compound & symmetry & method & static permittivity \\
\hline
YTiRuO6 & #11 & r2SCAN, with HSE06's ε∞ & 22.7 \\
Sr2Eu(PO4)2 & #166 & r2SCAN+rVV10, with HSE06's ε∞ & 26.9 \\